First-principles data

Task: estimate the HISS result for tetragonal Be2SnSiAs4 [No. 82].
Answer: electron band mass 0.29 m0

Task: estimate the OFR2 result for triclinic AlPTeSe3 [No. 1].
Answer: electron band mass 0.57 m0

Q: What does SCAN+rVV10 give for cubic CaSiF6 [No. 225]?
A: The electron band mass is 0.63 m0.

Q: What does DFT-HSE06 give for BiScS3 [P21/m]?
A: The electron band mass is 0.95 m0.

Task: estimate the DFT-r2SCAN result for orthorhombic Li2SiSe3 [No. 44].
Answer: electron band mass 0.40 m0

Task: estimate the rVV10 result for orthorhombic P2OS2 [No. 36].
Answer: electron band mass 0.41 m0

Q: What does MN12-L give for tetragonal Li2Mg2AsP [No. 115] (1 + 1 superlattice)?
A: The electron band mass is 0.33 m0.

Q: What does DFT-r2SCAN give for monoclinic ScAlTa2O8 [No. 10] (remark: doubtful)?
A: The electron band mass is 0.97 m0.

Task: estimate the DFT-PBEsol result for triclinic Pt4I3Br5 [No. 1].
Answer: electron band mass 0.53 m0

Task: estimate the DFT-HSE06 result for rhombohedral InAl4P5 [No. 160].
Answer: electron band mass 0.33 m0

Q: What does TASK give for tetragonal Cd3Zn2Te5 [No. 119]?
A: The electron band mass is 0.14 m0.

Task: estimate the DFT-PBEsol result for monoclinic ScSb2Se4Br [No. 12].
Answer: electron band mass 0.26 m0